Si2CN4 [Aea2], -1% uniaxial strain along [010] by DD-RSH-CAM => calculated minimum direct band gap 7.537 eV
Al4P3As [R3m] by DD-RSH-CAM => calculated minimum direct band gap 3.301 eV
Si2CO6 [C2], +1.5% biaxial strain in the (001) plane by PBEsol => calculated minimum direct band gap 6.182 eV
Al6P3AsSb2 [P3m1] by r²SCANh => calculated minimum direct band gap 1.479 eV
HfY4Ge3O14 [R-3m] by PBE0 => calculated minimum direct band gap 6.132 eV
Sc2Si4O11 [P-1], at 1.5 GPa by DD-RSH-CAM => calculated minimum direct band gap 8.587 eV
ordered Cs0.5Na0.5O4Br0.5Cl0.5 [R3m] by MN12-SX => calculated minimum direct band gap 6.072 eV, median energy of optical excitations 14.04 eV
NiCrF6 [R-3], -2% biaxial strain in the (0001) plane by HSE06 => calculated minimum direct band gap 2.774 eV, maximum local spin moment 1.814 μ_B, ΔE vs. the undeformed cell 1.296 meV/atom, average in-plane stress (σ_xx + σ_yy)/2 (tensile > 0) -0.881 GPa
Mg2AsBiO6 [R3], on the lattice of Mg2ScBiO6 by LDA => calculated minimum direct band gap 2.603 eV
GaKSe2 [I-42d], on the lattice of KInSe2 by DD-r²SCANH => calculated minimum direct band gap 2.962 eV
ordered Sr0.25Ca0.75Po [Pm-3m] by HSE06 => calculated minimum direct band gap 2.163 eV, G_Hill 21.23 GPa, E_Hill 52.72 GPa, elastic stiffness c11 77.10 GPa, elastic stiffness c12 12.46 GPa, elastic stiffness c44 15.92 GPa
ordered In0.125Ga0.875Te0.25Se0.75 [P3m1], at 4 GPa by BLYP+D3(BJ) (remark: doubtful: the gap is so narrow that the bands may be crossed or inverted) => calculated minimum direct band gap 0.098 eV